DFT results

MnS (#119) / optB86b-vdW+U / maximum spin magnetic moment on a single atom: 4.442 μ_B [expt.: MnS (α, Fm-3m): ordered moment = 5 μB (for Mn, low temperature, neutron diffraction)]
karelianite (V2O3) / HSE12 / maximum spin magnetic moment on a single atom: 1.673 μ_B [expt.: ordered moment = 1.2 μB (for V)]
VZrTe4 (#10), sheet, 1 layer / r2SCAN+D3(BJ) / maximum spin magnetic moment on a single atom: 1.815 μ_B
VTl2AgCl6, (10-10) film, about 12 Å thick (on the ordered crystal's own axes) / HISS / maximum spin magnetic moment on a single atom: 1.829 μ_B